First-principles data

With LDA, we obtain for tetragonal ordered Cr4In0.5Ga0.5 (P4/m) (superlattice with 1/1 periodicity) (remark: not the ground state; doubtful) a formation energy of 0.1 eV/atom.
Calculations on cubic SnS2 (tin sulfide) (Fd-3m) with LDA (remark: doubtful: it includes the strain energy of another functional's geometry) yield a formation energy of -0.5 eV/atom. When SnS2 (P-3m1) is measured, the formation enthalpy is -154 kJ/mol, or -0.532 eV/atom (298 K).
Calculations on cubic Lu3AlO (lutetium aluminum oxide) (Pm-3m) with PBEsol yield a formation energy of -1.4 eV/atom.
With PBEsol, we obtain for monoclinic Hf-Ta-In-Ga compound Hf2Ta2InGa (P2/c) (superlattice with 2/2 periodicity) a formation energy of -0.1 eV/atom.
Calculations on cubic Ti-Sn-Pb compound Ti6SnPb (F4132) (superlattice with 2/2 periodicity) with r²SCAN yield a formation energy of -0.2 eV/atom.
Calculations on tetragonal Cr4BC (P4/nbm) (superlattice with 1/1 periodicity) with r²SCAN yield a formation energy of 0.0 eV/atom.
Calculations on hexagonal ScNbC2 (scandium niobium carbide) (P63/mmc) with PET-OMat-S (machine-learned potential) yield a formation energy of -0.5 eV/atom.
With PBEsol, we obtain for LaNb2Si2C (P4/mmm) a formation energy of -0.7 eV/atom.
With PBEsol+D3, we obtain for tetragonal Sr-Mg-Bi compound SrMgBi (I4/mmm) (remark: doubtful: it includes the strain energy of another functional's geometry) a formation energy of -0.7 eV/atom.
Calculations on rhombohedral ordered Ta1.5Nb1.5Zn (R-3) (superlattice with 2/2 periodicity) with r²SCAN yield a formation energy of 0.0 eV/atom.
With SOGGA, we obtain for L12 TiCo3 (Pm-3m) a formation energy of -0.3 eV/atom.
With GAM, we obtain for Ba2OTe (P4/nmm) a formation energy of -1.9 eV/atom.
With LDA, we obtain for rhombohedral Ta-W-Au compound Ta3W3Au2 (R-3) (superlattice with 2/2 periodicity) (remark: doubtful: it includes the strain energy of another functional's geometry) a formation energy of 0.1 eV/atom.
With PBEsol, we obtain for hexagonal Mg-Pt-Al-Ga compound Mg2Pt2AlGa (P-6m2) (superlattice with 1/1 periodicity) a formation energy of -0.7 eV/atom.
With SevenNet-l3i5 (machine-learned potential), we obtain for antiperovskite Lu3AlC a formation energy of -0.5 eV/atom.
With PET-MAD-S 1.6 (machine-learned potential), we obtain for trigonal Li2LaYCu4P4 (P-3m1) (superlattice with 1/1 periodicity) a formation energy of -0.9 eV/atom.
With PBEsol, we obtain for In2AsP (Cm) a formation energy of -0.2 eV/atom.
With r2SCAN-L, we obtain for orthorhombic Mo-Cr-Ni compound MoCrNi (Imma) (remark: doubtful: it includes the strain energy of another functional's geometry) a formation energy of 0.1 eV/atom.
Calculations on ZnCdSb2P2 (Pm) (2 + 2 superlattice) with HSE06 (remark: doubtful: it includes the strain energy of another functional's geometry) yield a formation energy of 0.2 eV/atom.
Calculations on monoclinic MgPb2SnSe2S2 (P21/m) (superlattice with 2/2 periodicity) with MACE-MPA-0 (machine-learned potential) yield a formation energy of -0.7 eV/atom.
Calculations on orthorhombic Ni-Hg-Al-Ga compound Ni3HgAlGa (Pmmm) (superlattice with 1/1 periodicity) with SevenNet-0 (machine-learned potential) yield a formation energy of -0.3 eV/atom.
Calculations on K2ScInO4 (P-3m1) (1 + 1 superlattice) with RPA@r2SCAN yield a formation energy of -2.4 eV/atom.
Calculations on orthorhombic Ba-Ag-Pd compound BaAg2Pd (Cmcm) with PET-OMAD-S (machine-learned potential) yield a formation energy of -0.2 eV/atom.
Calculations on Hf4Cr2ZnCd (Pmmm) (1 + 1 superlattice) with TM (remark: doubtful: it includes the strain energy of another functional's geometry) yield a formation energy of 0.0 eV/atom.